TiSiC2 (P6_3mc), ε_[0001] = -1.5%, uniaxial by DFT-PBE → volume per atom 11.7 Å³/atom
InGaPI (P4mm) by rev-vdW-DF2 → volume per atom 27.1 Å³/atom